r2SCAN run on Hf2MoPd [P4/mmm], (110) surface, 4.7 Å film finished: work function φ = 4.2 eV
EAM (force field) run on AuAg4 [I4/m, No. 87], (1 1 0) face, 9.1 Å thick film finished: surface energy γ = 1.1 J m-2
LDA run on Rb3PoH [R-3m, No. 166], neutral O interstitial, 35-atom host supercell finished: calculated largest spacing between adjacent energy levels near the Fermi level = 1.297 eV, calculated highest occupied to lowest unoccupied eigenvalue gap = 1.297 eV
PET-OMat-S (machine-learned potential) run on KIO3 [R3c, No. 161], Rb incorporated on the K sublattice, 1 of 6 replaced finished: ΔE_sub = 0.0 eV
r2SCAN+D3(BJ) run on Sc2Zr2Ag [I4/mmm, No. 139], (1 1 0) face, 4.5 Å thick film finished: work function φ = 3.5 eV
r2SCAN run on Sr2CuO2At [R-3m, No. 166], Ni incorporated on the Cu sublattice, 1 of 4 replaced finished: unit-cell edge length a = 4.138 Å, c-axis lattice parameter = 29.90 Å, avg. dopant–NN distance (2 neighbors) = 1.761 Å, ΔV_atom/V_atom = -0.055 %
PET-OMAD-S (machine-learned potential) run on Ti4CuAl3 [R3m, No. 160], (11-20) face, 4.3 Å thick film finished: surface energy γ = 1.7 J m-2
LDA run on pilsenite (Bi4Te3), Pb incorporated on the Bi sublattice (6-fold site), 1 of 16 replaced (remark: doubtful: it includes the strain energy of another functional's geometry) finished: ΔE_sub = -0.2 eV
MVS run on Y2PtTe [R3m, No. 160], (11-20) face, 6.2 Å thick film finished: ionization energy = 3.1 eV
PBEsol run on Hf4ZrC2N3 [C2/m] finished: incompressibility = 265 GPa
PBEsol run on InAl2BAs4 [R3m], (11-20) surface, 9.8 Å film finished: ionization energy = 4.8 eV
PET-OMat-S (machine-learned potential) run on NaMoCl6 [R-3], neutral Cl interstitial, 32-atom cell, from the pure elements finished: formation energy E_f = 0.2 eV